We ran HSE06 on r2SCAN geometries on an In atom (neighbours O at 2.05, 2.09, 2.10, 2.16 and 2.20 Å; nearest metal Ga at 3.00 Å; 4.78 Å from the defect) at an O vacancy holding one H (charge 0; as H on metal; the missing O was bonded to 3 In and 1 Zn; nearest metals In at 1.8 Å, Zn at 2.2 Å, In at 2.5 Å, In at 2.7 Å and In at 2.8 Å) in low-density non-crystalline InGaZnO4 (mass density 5.53 g/cm³) (remark: a learned potential made the glass; it may ionize in a larger cell; this form is never the stable one in HSE06) and found that its N_s↑ − N_s↓ in the atom's PAW sphere is 0.002 electrons, its p-electron spin moment of the atom within its PAW sphere is 0.000 electrons and its local d spin magnetization in the PAW sphere is 0.000 electrons.
When an H atom (neighbours Ga at 1.75 Å (which has 4 O); nearest O at 2.03 and 2.21 Å) at interstitial H (charge 0; as H on metal; nearest metals Ga at 1.8 Å, Ga at 2.2 Å, Ga at 2.6 Å, Ga at 2.8 Å and Ga at 3.4 Å) in amorphous Ga2O3 is calculated with HSE06 on r2SCAN geometries (remark: a learned potential made the glass; this form is never the stable one in HSE06), the N_s↑ − N_s↓ in the atom's PAW sphere is 0.243 electrons.